First-principles data

Formula & Case & Functional & Remark & ΔE$_f$ per adsorbate at 7.2 nm^-2 vs. Cl$_2$(g), mean [eV] & ΔE$_f$ per adsorbate at 8.6 nm^-2 vs. Cl$_2$(g), mean [eV] & ΔE$_f$ per adsorbate at 10.0 nm^-2 vs. Cl$_2$(g), mean [eV] \\
\hline
layer of Cl adatoms on the Al-terminated (110) surface of Al$_3$Ta & 1.4 nm² cell & rev-vdW-DF2 & not checked against measurements; the surface itself rearranges & -2.27 & -2.24 & -2.15 \\